Computed values

| compound | space group | case | functional | N(E) within ~0.2 eV of E$_{F}$ [states/eV per atom] |
|---|---|---|---|---|
| tetragonal GeS2Zn | P4/nmm, tetragonal | at 2 GPa | rev-vdW-DF2 | 0.234 |